Calculated properties

We ran r2SCAN with HSE06 band edges on La on Ca's site in Ca2Sb2O7 in Imma (site 4c at 0.25 0.25 0.25) and found that its (0/+) thermodynamic transition level above the valence band edge is 3.76 eV and its (0/+) thermodynamic transition level below the conduction band edge is 0.02 eV.

When a Lu dopant on a Hf site in orthorhombic hafnia (HfO₂) in Pca2₁ is calculated with DFT-HSE06 (remark: the host may rearrange around Lu_Hf(+1)), the (0/+) thermodynamic transition level above the valence band edge is 0.44 eV and the (0/+) thermodynamic transition level below the conduction band edge is 5.64 eV.

We ran DFT-r2SCAN on ScHf4N5 in I4/m and found that its distance between the nearest hafnium and nitrogen atoms is 2.25 angstrom and its distance between the nearest scandium and nitrogen atoms is 2.26 angstrom.

When a (110) slab of monoclinic CsHg₅Cl₁₁ in C2/m (terminated by Cl (out of HgCl) over Hg, from the bulk band edges) is calculated with DFT-HSE06, the ionization potential is 8.30 eV.

When a Cs vacancy in orthorhombic CsSmSiS₄ in P2₁2₁2₁ (in the growth that favours it most) is calculated with r2SCAN+rVV10 with HSE06 band edges (remark: further charges may be stable), the formation energy (charge 0, Fermi level at VBM) is 1.23 eV and the formation energy (charge -1, Fermi level at VBM) is 1.92 eV.

When a (110) slab of orthorhombic K₂NaInSb₂ in Cmce (terminated by K over Sb and Na, from the bulk band edges) is calculated with r2SCAN+rVV10, the ionization potential is 3.78 eV.

When a Mg vacancy in tetragonal ordered Mg₀.₈Cd₀.₂S in I4̄m2 (site 4e at 0 0 0.4, in the growth that favours it most) is calculated with r2SCAN with HSE06 band edges (remark: further charges may be stable), the formation energy (charge -2, Fermi level at VBM) is 6.03 eV.

We ran DFT-r2SCAN on a (100) slab of orthorhombic Ca₂In in Pnma (terminated by Ca over Ca) and found that its E_vac − EF is 2.44 eV.